Computed values

r²SCAN run on CaIn₂P₂ (P6₃/mmc, no. 194) finished: shear modulus of elasticity = 40 GPa, Young's modulus = 98 GPa
r2SCAN+rVV10 with independent particles and r2SCAN+rVV10's gap, at long wavelengths run on cesium hexaiodostannate double perovskite finished: static birefringence Δn (IPA) = 0.000, n(0) (IPA) = 2.31
r2SCAN+rVV10 run on bismuth selenoiodide (BiSeI) (Pmmn, no. 59) finished: theoretical Kane energy EP of the lowest direct interband transition = 2.73 eV, theoretical energy of the absorption threshold above the fundamental gap = 0.02 eV
r²SCAN run on Y₂ScOsC₄ (Immm, no. 71) finished: mass density = 7.27 g/cm^3, cohesive energy Ec = 6.77 eV/atom, electronic density of states at the Fermi level N(EF) = 0.321 per eV per atom
r2SCAN+rVV10 run on RbCuTe (Cmcm) finished: bulk modulus B = 16 GPa
r²SCAN run on Li₃TlBi₂ (P-3m1, no. 164) finished: ΔEf = -0.36 eV/atom
a learned potential, quasi-harmonic to first order, on a structure that the potential relaxed and DFT didn't run on Ni₂HgIn (Fm-3m, no. 225) finished: thermal expansion coefficient along the c axis at 300 K from a machine-learned potential = 16.6 10⁻⁶/K
r²SCAN run on BaSrCaSeO₆ (F-43m, no. 216) finished: mass density = 5.48 g/cm^3, decomposition energy ΔEd (compound minus competing phases) = 10 meV atom⁻¹, cohesive energy Ec = 4.92 eV/atom
HSE run on ordered LiI₀.₂₅Cl₀.₇₅ (Pm-3m, no. 221) finished: theoretical band gap = 6.58 eV
r2SCAN+rVV10 run on TlCuZrSe₃ (Cmcm, no. 63) finished: total magnetic moment per atom = 0.00 Bohr magnetons per atom
r²SCAN run on Sc₂PdPt (Fm-3m, no. 225) finished: volume per atom = 17.7 A^3/atom
r2SCAN+rVV10 run on Ca2HgN (Cmcm) finished: total magnetic moment per atom = 0.00 Bohr magnetons per atom
rev-vdW-DF2 run on SnBrF₃ (Cmc2₁, no. 36) finished: ΔEf = -1.96 eV/atom
r²SCAN run on stannous fluoride (SnF₂) (Ama2, no. 40) finished: total magnetic moment per atom = 0.00 Bohr magnetons per atom
r²SCAN run on Zr₃Nb₂Ge₃B (P6₃/mcm, no. 193) finished: mass density = 7.56 g/cm^3, decomposition energy ΔEd (compound minus competing phases) = 15 meV atom⁻¹, cohesive energy Ec = 6.17 eV/atom, electronic density of states at the Fermi level N(EF) = 0.32 per eV per atom
a learned potential, at 300 K with vibrations, on a structure that the potential relaxed and DFT didn't run on Y4Ge3 (I-43d) finished: vibrationally corrected equilibrium volume at 300 K (machine learning interatomic potential) = 24.52 A^3/atom
isotropic Eliashberg theory in r2SCAN run on CaCuH₃ (Pm-3m, no. 221) finished: superconducting critical temperature Tc (isotropic Migdal–Eliashberg, r2SCAN) = 0.0 K
r2SCAN+rVV10 run on AgHg2Au3S4 (P-1) finished: mass density = 8.88 g/cm^3, decomposition energy ΔEd (compound minus competing phases) = 2 meV atom⁻¹, cohesive energy Ec = 2.99 eV/atom
isotropic Eliashberg theory in r2SCAN run on Be5Al3B4 (I-42m) finished: superconducting critical temperature Tc (isotropic Migdal–Eliashberg, r2SCAN) = 0.0 K
r²SCAN run on BaZnAl₂Si (I4mm, no. 107) finished: r2SCAN resistivity of a square wire of width 8 nm at 300 K = 52.0 micro-ohm cm
GGA-PBE run on TiNb₂C (I4/mmm, no. 139) finished: mass density = 6.83 g/cm^3, decomposition energy ΔEd (compound minus competing phases) = 215 meV atom⁻¹, cohesive energy Ec = 7.01 eV/atom, electronic density of states at the Fermi level N(EF) = 1.09 per eV per atom
r2SCAN+rVV10 run on HgSbO₃ (P-31m, no. 162) finished: volume per atom = 18.1 A^3/atom
HSE run on Ba₂PbHfO₆ (R-3, no. 148) finished: theoretical band gap = 3.84 eV
r2SCAN+D4 run on YOBr (P4/nmm) finished: volume per atom = 20.5 A^3/atom
r2SCAN+D4 run on AsOBr (C2, no. 5) finished: theoretical band gap = 3.00 eV
r2SCAN+rVV10 run on Ra₂PbF₆ (I4/mmm, no. 139) finished: ΔEf = -3.58 eV/atom
r²SCAN run on MgAl2Si2 (I-42d) finished: total magnetic moment per atom = 0.00 Bohr magnetons per atom
HSE run on selenium dioxide (SeO₂) (Ama2, no. 40) finished: theoretical minimum direct energy gap = 5.45 eV
r²SCAN run on Li₃TlCl₆ (C2/m, no. 12) finished: mass density = 3.31 g/cm^3, decomposition energy ΔEd (compound minus competing phases) = 21 meV atom⁻¹, cohesive energy Ec = 3.03 eV/atom
r²SCAN run on beta-gallium oxyhydroxide (Pmn2₁, no. 31) (remark: without LO-TO splitting) finished: ω_max(Γ) = 2801 cm-1
r2SCAN, of the electrons alone, at long wavelengths run on La₁₇Sc₁₅O₄₈ (P-1, no. 2) finished: n = 2.149, linear birefringence = 0.046
r²SCAN run on lithium fluoride (LiF) (P4/mmm, no. 123) finished: ion-clamped dielectric constant = 1.60, wavenumber of the softest optical phonon = 61 cm-1, highest optical phonon frequency for q → 0 including the nonanalytic term = 636 cm-1, polar coupling factor 1/ε(∞) − 1/ε(0) = 0.401; vs experiment: LiF (phase not stated): electronic permittivity = 1.92 (square of refractive index, labelled sodium D line)